Calculated properties

Calculations on P at the (11-21)[1-100] symmetric tilt grain boundary in hcp Ru (Ru-site substitution, solute areal density 4.77 nm⁻²) with r²SCAN (remark: the solute changed the boundary's structure) yield a shortest P-Ru contact of 2.34 angstrom, a net atomic charge of the P solute from Bader analysis of -0.21 e and a grain boundary expansion relative to the clean boundary, measured along the boundary normal of -0.10 angstrom. Calculations on the CsCl-type RuAl Σ3 (111)[1-10] symmetric tilt boundary with P replacing Ru (number of solute atoms per unit GB area = 3.24 nm⁻²) with r²SCAN yield a shortest P-Ru contact of 2.27 angstrom, a shortest P-Al contact of 2.52 angstrom, a net atomic charge of the P solute from Bader analysis of -1.24 e and a grain boundary expansion relative to the clean boundary, measured along the boundary normal of 0.00 angstrom.